Computed values

r2SCAN meta-GGA predicts that inverse spinel Cd2O4Sn (Imma) has a formation energy of -1.52 eV per atom.

r2SCAN meta-GGA predicts that LiNi2OsO6 (Pmn21) has a formation energy of -1.28 eV per atom.

r2SCAN meta-GGA gives CaPdCd2 (Cmcm) a formation energy of -0.53 eV per atom.

HSE06 hybrid DFT gives F7HfIn (Amm2) a formation energy of -3.33 eV per atom.

r2SCAN+rVV10 predicts that BrIrS (Pmmn) has a formation energy of -0.43 eV per atom.

r2SCAN meta-GGA predicts that BPtSc2 (R-3m) has a formation energy of -0.46 eV per atom.

r2SCAN meta-GGA predicts that AlInMgTe4 (I-4) has a formation energy of -0.68 eV per atom.

r2SCAN meta-GGA gives Cd2Na6S5 (Imm2) a formation energy of -1.12 eV per atom.

DFT (PBE) predicts that KB3O4F2 (P21) has a formation energy of -2.61 eV per atom.

r2SCAN+U+rVV10 gives BrCl4CsTi2 (Cmmm) a formation energy of -1.88 eV per atom.

HSE06 hybrid DFT predicts that Bi2Cs2PbSn (P3m1) has a formation energy of -0.31 eV per atom.

r2SCAN meta-GGA predicts that ThIrGe (Amm2) has a formation energy of -0.95 eV per atom.

r2SCAN+rVV10 gives KNbO8V2 (Pnma) a formation energy of -2.68 eV per atom.

r2SCAN meta-GGA predicts that Nb3S6Sn (P63/mcm) has a formation energy of -1.18 eV per atom.

r2SCAN meta-GGA gives Y2CoRu3 (R-3m) a formation energy of -0.26 eV per atom.

DFT (PBE) predicts that λ-BLaO3 has a formation energy of -3.08 eV per atom.

DFT (PBE) predicts that beta-CN2Sr has a formation energy of -0.84 eV per atom. Measurements on CN2Sr (phase not stated) find a formation enthalpy of -72.5 kcal/mol, or -0.786 eV/atom (298 K).

r2SCAN meta-GGA gives BaMg3Te4 (I-42m) a formation energy of -1.21 eV per atom.

r2SCAN+D4 predicts that BiFO (R-3m) has a formation energy of -1.96 eV per atom.

DFT (PBE) predicts that B2BaHfIr5 (P4/mmm) has a formation energy of -0.60 eV per atom.

DFT (PBE) predicts that GeP3 (R-3m) has a formation energy of -0.01 eV per atom.

r2SCAN+U predicts that Fe5Li9O14 (C2) has a formation energy of -1.86 eV per atom.

r2SCAN+rVV10 gives Br6Cl6Mn5 (P1) a formation energy of -1.30 eV per atom.

r2SCAN meta-GGA predicts that C3MgN6Na4 (Im-3m) has a formation energy of -0.66 eV per atom.

DFT (PBE) gives BaSSe4Sm2Sr (Cmc21) a formation energy of -2.01 eV per atom.

r2SCAN meta-GGA gives Au2Ca (Imma) a formation energy of -0.76 eV per atom.

r2SCAN+rVV10 gives CaH6Li2Sr (P4/mmm) a formation energy of -0.60 eV per atom.

HSEsol predicts that Br5Cs2La (Pnma) has a formation energy of -2.15 eV per atom.

DFT (PBE) gives silica sodalite (O2Si) (Im-3m) a formation energy of -2.77 eV per atom. In the lab, O2Si (c II, P3121) shows a formation enthalpy of -910.7 kJ/mol (298.15 K, crystalline form stable below 848 K).

r2SCAN meta-GGA predicts that Rb2Au7As4 (C2) has a formation energy of -0.24 eV per atom.

r2SCAN+rVV10 gives BaIr2Se4 (P2/m) a formation energy of -0.82 eV per atom.

DFT (PBE) predicts that As3BRu6Sr (P-6m2) has a formation energy of -0.17 eV per atom.